Relaxed structures from a DFT study of interstitial Ar at the 90° Shockley partial in Si (Fd-3m)

They can include metastable forms and reference structures, such as a clean host or a free molecule. Learned potentials proposed many of the starting structures, and made any amorphous part.

The defect in the dipole's cell (ArSi576, charge +1), relaxed in r2SCAN:
577
Lattice="18.8433 -18.9121 -0.0004 21.0148 18.9121 -0.0003 0 0 15.3992" pbc="T T T"
Si 23.084 -12.994 0.048
Si 18.679 -12.199 0.047
Si 25.258 -12.162 0.037
Si 11.937 -9.83 0.039
Si 18.639 -9.839 0.001
Si 14.176 -9.035 0.004
Si 26.256 9.067 0.003
Si 28.495 9.868 0.037
Si 15.173 12.16 0.039
Si 21.755 12.213 0.043
Si 17.346 12.998 0.046
Si 21.013 -16.152 0.111
Si 16.594 -15.34 0.114
Si 16.466 -12.979 0.057
Si 7.475 -6.648 0.057
Si 9.706 -5.782 0.052
Si 9.695 -3.368 0.072
Si 31.771 -2.863 0.103
Si 5.069 -2.748 0.115
Si 35.408 2.77 0.137
Si 8.648 2.895 0.13
Si 30.761 3.437 0.108
Si 4.347 3.566 0.108
Si 30.73 5.835 0.061
Si 32.965 6.688 0.06
Si 23.971 13 0.053
Si 17.248 15.351 0.108
Si 23.871 15.36 0.1
Si 19.424 16.161 0.11
Si 37.953 -0.392 0.203
Si 2.484 0.402 0.202
Si 4.74 -0.393 0.268
Si 35.699 0.405 0.261
Si 31.35 -0.568 0.485
Si 9.088 0.618 0.536
Si 29.056 -0.621 1.402
Si 11.358 0.627 1.423
Si 15.739 -0.396 1.685
Si 17.999 0.394 1.746
Si 24.62 0.405 1.718
Si 26.37 -5.927 1.839
Si 26.433 -3.589 1.801
Si 13.146 -3.471 1.824
Si 19.889 -3.543 1.824
Si 28.652 -2.903 1.782
Si 15.445 -2.741 1.816
Si 22.121 -2.741 1.814
Si 22.374 -0.387 1.761
Si 18.282 2.744 1.807
Si 24.938 2.752 1.827
Si 11.775 2.908 1.78
Si 13.989 3.594 1.795
Si 20.516 3.55 1.819
Si 14.054 5.932 1.837
Si 15.296 -9.832 1.934
Si 21.948 -9.844 1.919
Si 28.52 -9.801 1.861
Si 17.527 -9.052 1.92
Si 24.145 -9.039 1.906
Si 30.741 -6.799 1.859
Si 17.555 -6.689 1.876
Si 24.163 -6.695 1.863
Si 19.786 -5.902 1.866
Si 13.084 -5.85 1.881
Si 27.224 3.51 1.868
Si 20.632 5.911 1.862
Si 27.331 5.886 1.887
Si 16.26 6.7 1.86
Si 22.864 6.703 1.873
Si 9.688 6.796 1.857
Si 16.284 9.044 1.905
Si 22.9 9.067 1.918
Si 11.907 9.799 1.862
Si 18.479 9.853 1.915
Si 25.13 9.853 1.932
Si 17.717 -16.138 2.044
Si 19.911 -15.347 2.033
Si 13.1 -13.006 1.99
Si 19.792 -12.991 1.979
Si 15.326 -12.202 1.975
Si 21.989 -12.198 1.968
Si 10.815 -9.017 1.965
Si 10.827 -6.614 1.965
Si 32.914 -5.973 1.958
Si 6.319 -5.882 1.987
Si 32.846 -3.636 2.023
Si 6.245 -3.511 2.027
Si 34.982 -2.754 2.034
Si 8.466 -2.648 2.033
Si 31.977 2.678 2.047
Si 5.442 2.767 2.043
Si 34.201 3.534 2.033
Si 7.571 3.659 2.043
Si 7.509 5.989 1.969
Si 29.593 6.649 1.969
Si 29.608 9.049 1.966
Si 18.443 12.208 1.965
Si 25.107 12.224 1.973
Si 20.641 13.004 1.974
Si 20.536 15.361 2.027
Si 22.735 16.153 2.033
Si 1.415 -0.399 2.122
Si 39.024 0.412 2.122
Si 34.617 -0.404 2.207
Si 5.806 0.421 2.216
Si 8.085 -0.312 2.397
Si 32.332 0.329 2.379
Si 12.371 -0.305 3.416
Si 28.043 0.315 3.402
Si 25.745 -0.395 3.588
Si 14.663 0.404 3.585
Si 29.652 -3.752 3.732
Si 16.545 -3.539 3.748
Si 23.199 -3.53 3.739
Si 18.803 -2.753 3.745
Si 25.421 -2.74 3.714
Si 12.023 -2.645 3.74
Si 19.063 -0.4 3.683
Si 21.31 0.409 3.689
Si 14.995 2.746 3.711
Si 28.394 2.658 3.742
Si 21.592 2.761 3.747
Si 17.215 3.537 3.734
Si 10.775 3.756 3.731
Si 18.639 -9.839 3.85
Si 25.227 -9.826 3.836
Si 27.424 -9.051 3.788
Si 20.854 -9.048 3.838
Si 14.195 -6.665 3.811
Si 20.883 -6.689 3.794
Si 27.425 -6.732 3.768
Si 29.646 -6.056 3.768
Si 16.448 -5.902 3.796
Si 23.097 -5.887 3.782
Si 23.849 3.552 3.756
Si 17.326 5.893 3.779
Si 23.968 5.916 3.796
Si 10.781 6.061 3.77
Si 13.001 6.735 3.766
Si 19.539 6.699 3.79
Si 26.221 6.691 3.815
Si 13.005 9.054 3.788
Si 19.573 9.059 3.835
Si 15.199 9.838 3.829
Si 21.787 9.853 3.847
Si 16.46 -12.985 3.906
Si 23.087 -12.992 3.899
Si 18.676 -12.2 3.896
Si 25.26 -12.159 3.887
Si 11.93 -9.844 3.887
Si 14.168 -9.045 3.854
Si 7.474 -6.648 3.908
Si 9.705 -5.783 3.901
Si 9.695 -3.369 3.921
Si 30.728 3.389 3.924
Si 30.719 5.805 3.9
Si 32.951 6.67 3.907
Si 26.254 9.069 3.856
Si 28.493 9.868 3.889
Si 15.167 12.175 3.878
Si 21.755 12.214 3.893
Si 17.342 13.005 3.893
Si 23.97 13.003 3.902
Si 23.871 15.362 3.95
Si 21.019 -16.151 3.964
Si 16.566 -15.345 3.954
Si 31.775 -2.881 3.97
Si 5.069 -2.746 3.964
Si 37.945 -0.39 4.049
Si 35.369 2.763 3.97
Si 8.65 2.895 3.98
Si 4.352 3.567 3.959
Si 17.237 15.359 3.951
Si 19.417 16.163 3.957
Si 4.74 -0.392 4.118
Si 2.484 0.403 4.054
Si 35.686 0.405 4.111
Si 31.329 -0.602 4.373
Si 9.09 0.618 4.386
Si 29.055 -0.615 5.261
Si 11.358 0.627 5.272
Si 15.733 -0.397 5.537
Si 24.67 0.405 5.538
Si 26.431 -3.585 5.647
Si 28.646 -2.899 5.627
Si 22.407 -0.386 5.596
Si 17.991 0.395 5.599
Si 11.776 2.908 5.63
Si 13.99 3.592 5.644
Si 28.522 -9.8 5.71
Si 30.74 -6.792 5.703
Si 17.557 -6.69 5.724
Si 24.164 -6.693 5.712
Si 13.082 -5.852 5.73
Si 19.79 -5.9 5.714
Si 26.37 -5.924 5.687
Si 13.144 -3.473 5.673
Si 19.897 -3.54 5.672
Si 15.442 -2.742 5.666
Si 22.133 -2.736 5.66
Si 18.275 2.744 5.658
Si 24.969 2.752 5.664
Si 27.272 3.485 5.67
Si 20.506 3.552 5.67
Si 14.056 5.928 5.685
Si 20.629 5.912 5.712
Si 27.339 5.868 5.729
Si 16.26 6.702 5.706
Si 22.861 6.705 5.723
Si 9.689 6.797 5.706
Si 16.284 9.047 5.747
Si 11.907 9.805 5.708
Si 13.093 -13.013 5.837
Si 19.79 -12.992 5.826
Si 15.32 -12.206 5.823
Si 21.988 -12.198 5.816
Si 15.294 -9.835 5.782
Si 21.948 -9.843 5.767
Si 17.526 -9.053 5.769
Si 10.814 -9.021 5.813
Si 24.144 -9.038 5.755
Si 10.826 -6.617 5.814
Si 32.918 -5.979 5.811
Si 6.317 -5.877 5.835
Si 7.511 5.99 5.818
Si 29.597 6.636 5.812
Si 29.61 9.041 5.812
Si 22.898 9.069 5.768
Si 18.479 9.855 5.763
Si 25.127 9.859 5.781
Si 18.442 12.212 5.811
Si 25.106 12.228 5.822
Si 20.64 13.005 5.823
Si 17.704 -16.14 5.883
Si 19.902 -15.349 5.877
Si 32.855 -3.646 5.884
Si 6.245 -3.508 5.875
Si 34.986 -2.755 5.888
Si 8.467 -2.647 5.882
Si 31.957 2.663 5.883
Si 5.447 2.767 5.893
Si 34.183 3.526 5.878
Si 7.574 3.66 5.893
Si 20.532 15.362 5.874
Si 22.732 16.153 5.882
Si 1.409 -0.399 5.971
Si 39.015 0.41 5.97
Si 34.617 -0.407 6.06
Si 5.809 0.421 6.066
Si 8.087 -0.312 6.246
Si 32.334 0.323 6.238
Si 12.369 -0.304 7.267
Si 28.041 0.314 7.259
Si 25.746 -0.394 7.438
Si 14.66 0.405 7.436
Si 19.074 -0.399 7.525
Si 21.328 0.409 7.524
Si 27.424 -9.051 7.636
Si 20.884 -6.688 7.643
Si 27.425 -6.731 7.615
Si 29.646 -6.056 7.614
Si 16.45 -5.901 7.643
Si 23.098 -5.886 7.631
Si 29.65 -3.75 7.577
Si 16.547 -3.538 7.595
Si 23.202 -3.529 7.588
Si 18.807 -2.751 7.591
Si 25.424 -2.739 7.565
Si 12.022 -2.644 7.59
Si 14.994 2.748 7.563
Si 28.396 2.657 7.582
Si 21.598 2.761 7.586
Si 17.213 3.54 7.586
Si 23.856 3.552 7.587
Si 10.775 3.755 7.581
Si 17.324 5.897 7.628
Si 23.97 5.916 7.641
Si 10.781 6.058 7.619
Si 13.002 6.731 7.613
Si 19.538 6.7 7.641
Si 13.006 9.049 7.631
Si 23.086 -12.992 7.747
Si 18.676 -12.2 7.743
Si 25.259 -12.159 7.736
Si 11.931 -9.843 7.736
Si 18.64 -9.839 7.698
Si 25.227 -9.826 7.684
Si 14.169 -9.044 7.702
Si 20.854 -9.048 7.686
Si 14.196 -6.664 7.659
Si 9.705 -5.781 7.749
Si 30.721 5.803 7.748
Si 26.222 6.693 7.651
Si 19.572 9.06 7.684
Si 26.254 9.071 7.698
Si 15.202 9.828 7.677
Si 21.787 9.853 7.698
Si 28.491 9.876 7.729
Si 15.174 12.161 7.725
Si 21.755 12.214 7.742
Si 17.344 13.003 7.743
Si 21.017 -16.151 7.807
Si 16.567 -15.346 7.797
Si 16.46 -12.985 7.752
Si 7.473 -6.643 7.752
Si 9.694 -3.368 7.77
Si 31.775 -2.884 7.823
Si 5.069 -2.747 7.814
Si 35.37 2.76 7.812
Si 8.65 2.894 7.83
Si 30.73 3.384 7.772
Si 4.35 3.567 7.805
Si 32.952 6.67 7.756
Si 23.97 13.002 7.753
Si 17.241 15.358 7.803
Si 23.871 15.361 7.798
Si 19.42 16.163 7.807
Si 37.941 -0.391 7.902
Si 2.486 0.403 7.899
Si 4.741 -0.393 7.966
Si 35.679 0.402 7.969
Si 31.331 -0.605 8.232
Si 9.089 0.617 8.236
Si 29.053 -0.624 9.112
Si 11.357 0.627 9.123
Si 15.738 -0.395 9.383
Si 22.402 -0.385 9.443
Si 17.999 0.396 9.443
Si 24.662 0.406 9.384
Si 30.744 -6.811 9.54
Si 26.369 -5.928 9.536
Si 26.432 -3.59 9.498
Si 13.146 -3.469 9.522
Si 19.895 -3.54 9.519
Si 28.649 -2.909 9.479
Si 15.446 -2.74 9.514
Si 22.128 -2.736 9.506
Si 18.282 2.745 9.506
Si 24.95 2.755 9.506
Si 11.775 2.908 9.481
Si 27.237 3.512 9.477
Si 13.989 3.594 9.496
Si 20.516 3.551 9.517
Si 14.054 5.932 9.536
Si 15.297 -9.832 9.631
Si 21.948 -9.844 9.616
Si 28.52 -9.805 9.557
Si 17.528 -9.052 9.617
Si 24.144 -9.039 9.603
Si 17.558 -6.688 9.573
Si 24.163 -6.695 9.561
Si 19.789 -5.9 9.562
Si 13.085 -5.847 9.578
Si 20.631 5.911 9.561
Si 27.334 5.888 9.57
Si 16.259 6.702 9.558
Si 22.864 6.702 9.572
Si 29.592 6.667 9.642
Si 9.687 6.793 9.555
Si 16.283 9.046 9.601
Si 22.9 9.066 9.617
Si 11.908 9.79 9.552
Si 18.48 9.852 9.613
Si 25.13 9.853 9.63
Si 17.713 -16.139 9.724
Si 19.908 -15.347 9.722
Si 13.099 -13.011 9.684
Si 19.791 -12.991 9.674
Si 15.325 -12.204 9.67
Si 21.989 -12.198 9.664
Si 10.817 -9.012 9.66
Si 10.828 -6.611 9.662
Si 32.923 -5.999 9.654
Si 6.318 -5.882 9.686
Si 32.867 -3.672 9.719
Si 6.244 -3.511 9.726
Si 34.988 -2.757 9.739
Si 8.466 -2.648 9.732
Si 31.978 2.657 9.724
Si 5.441 2.766 9.742
Si 34.198 3.525 9.722
Si 7.571 3.657 9.742
Si 7.508 5.987 9.667
Si 29.607 9.062 9.652
Si 18.444 12.207 9.66
Si 25.107 12.223 9.672
Si 20.642 13.003 9.673
Si 20.536 15.36 9.722
Si 22.735 16.152 9.731
Si 1.416 -0.399 9.816
Si 39.027 0.412 9.812
Si 34.604 -0.409 9.919
Si 5.806 0.42 9.915
Si 8.085 -0.312 10.096
Si 32.307 0.298 10.124
Si 12.371 -0.305 11.116
Si 28.033 0.32 11.096
Si 25.742 -0.393 11.283
Si 14.664 0.405 11.285
Si 29.666 -3.796 11.409
Si 16.55 -3.533 11.445
Si 23.193 -3.531 11.434
Si 18.809 -2.748 11.44
Si 25.413 -2.742 11.407
Si 12.023 -2.645 11.44
Si 19.073 -0.397 11.374
Si 21.325 0.409 11.373
Si 14.996 2.748 11.412
Si 28.381 2.732 11.368
Si 21.602 2.761 11.438
Si 17.217 3.538 11.434
Si 23.862 3.549 11.445
Si 10.773 3.756 11.431
Si 18.641 -9.836 11.547
Si 25.223 -9.832 11.533
Si 27.421 -9.06 11.484
Si 20.855 -9.049 11.535
Si 14.203 -6.651 11.508
Si 20.881 -6.689 11.491
Si 27.42 -6.742 11.464
Si 29.649 -6.092 11.452
Si 16.455 -5.894 11.493
Si 23.094 -5.89 11.479
Si 17.325 5.895 11.479
Si 23.972 5.913 11.493
Si 10.78 6.06 11.469
Si 13 6.736 11.466
Si 19.539 6.699 11.49
Si 26.226 6.684 11.508
Si 13.003 9.055 11.485
Si 19.573 9.059 11.534
Si 15.201 9.831 11.531
Si 21.788 9.852 11.547
Si 16.587 -15.341 11.64
Si 16.465 -12.979 11.601
Si 23.083 -12.995 11.597
Si 18.679 -12.197 11.592
Si 25.257 -12.164 11.585
Si 11.946 -9.816 11.585
Si 14.182 -9.027 11.551
Si 7.475 -6.649 11.606
Si 9.706 -5.783 11.6
Si 9.695 -3.369 11.62
Si 30.811 3.527 11.57
Si 30.742 5.895 11.575
Si 32.981 6.709 11.602
Si 26.256 9.064 11.551
Si 28.495 9.867 11.585
Si 15.172 12.164 11.581
Si 21.755 12.213 11.593
Si 17.347 12.996 11.591
Si 23.971 13 11.603
Si 17.249 15.347 11.647
Si 23.871 15.36 11.649
Si 21.012 -16.153 11.659
Si 31.805 -2.948 11.67
Si 5.069 -2.748 11.664
Si 37.959 -0.391 11.741
Si 35.398 2.768 11.652
Si 8.648 2.895 11.68
Si 4.346 3.564 11.656
Si 19.425 16.161 11.655
Si 4.739 -0.393 11.817
Si 2.483 0.402 11.751
Si 35.709 0.407 11.801
Si 31.318 -0.715 12.109
Si 9.089 0.617 12.086
Si 28.904 -0.839 12.947
Si 11.358 0.627 12.972
Si 15.739 -0.395 13.234
Si 24.66 0.404 13.238
Si 26.364 -3.643 13.344
Si 28.593 -3.08 13.319
Si 22.401 -0.383 13.291
Si 17.999 0.395 13.294
Si 11.775 2.908 13.33
Si 13.99 3.594 13.345
Si 28.52 -9.801 13.409
Si 30.741 -6.797 13.403
Si 17.564 -6.678 13.423
Si 24.138 -6.722 13.411
Si 26.339 -5.969 13.385
Si 19.794 -5.895 13.413
Si 13.085 -5.849 13.43
Si 13.147 -3.47 13.373
Si 19.897 -3.536 13.37
Si 15.446 -2.74 13.364
Si 22.13 -2.735 13.358
Ar 29.869 1.513 13.403
Si 18.282 2.744 13.356
Si 24.966 2.753 13.364
Si 27.26 3.496 13.373
Si 20.517 3.55 13.367
Si 14.055 5.932 13.386
Si 20.632 5.91 13.411
Si 27.34 5.873 13.431
Si 16.26 6.701 13.408
Si 22.864 6.702 13.422
Si 9.687 6.796 13.406
Si 11.906 9.8 13.409
Si 13.132 -12.953 13.539
Si 19.785 -12.996 13.526
Si 15.352 -12.17 13.523
Si 21.983 -12.207 13.515
Si 21.938 -9.855 13.467
Si 15.312 -9.807 13.482
Si 24.132 -9.059 13.454
Si 10.818 -9.014 13.513
Si 17.54 -9.038 13.469
Si 10.828 -6.612 13.514
Si 32.924 -5.998 13.518
Si 6.319 -5.882 13.536
Si 7.508 5.989 13.518
Si 29.602 6.647 13.513
Si 16.283 9.046 13.452
Si 29.611 9.047 13.514
Si 22.9 9.066 13.467
Si 18.48 9.852 13.464
Si 25.131 9.852 13.481
Si 18.443 12.208 13.513
Si 25.107 12.223 13.522
Si 20.642 13.003 13.524
Si 17.704 -16.142 13.583
Si 19.901 -15.352 13.576
Si 32.874 -3.671 13.595
Si 6.245 -3.511 13.576
Si 35.004 -2.777 13.585
Si 8.466 -2.648 13.582
Si 5.441 2.766 13.592
Si 32.146 2.805 13.592
Si 34.33 3.607 13.589
Si 7.57 3.658 13.592
Si 20.535 15.36 13.574
Si 22.734 16.152 13.582
Si 1.413 -0.4 13.67
Si 34.669 -0.43 13.745
Si 39.021 0.409 13.668
Si 5.806 0.42 13.765
Si 8.085 -0.312 13.946
Si 32.438 0.358 13.889
Si 12.371 -0.305 14.966
Si 27.889 0.212 15
Si 14.664 0.405 15.135
Si 19.075 -0.398 15.225
Si 25.638 -0.44 15.177
Si 21.327 0.409 15.226
Si 27.422 -9.054 15.337
Si 20.874 -6.697 15.345
Si 27.422 -6.734 15.317
Si 29.649 -6.071 15.322
Si 16.453 -5.897 15.344
Si 23.084 -5.904 15.333
Si 29.656 -3.771 15.292
Si 23.173 -3.552 15.292
Si 16.549 -3.535 15.296
Si 18.809 -2.75 15.291
Si 25.387 -2.78 15.272
Si 12.023 -2.645 15.29
Si 14.996 2.748 15.262
Si 21.602 2.761 15.29
Si 17.217 3.538 15.284
Si 23.862 3.551 15.294
Si 10.774 3.756 15.28
Si 17.325 5.895 15.329
Si 23.972 5.915 15.343
Si 10.78 6.06 15.319
Si 13 6.735 15.315
Si 19.539 6.699 15.34
Si 13.004 9.054 15.337
Si 25.224 -9.829 15.385
Si 20.852 -9.054 15.388
Si 14.199 -6.657 15.36
Si 28.313 2.658 15.363
Si 26.225 6.688 15.358
Si 19.573 9.058 15.385
Si 15.202 9.828 15.384
Si 21.788 9.852 15.397
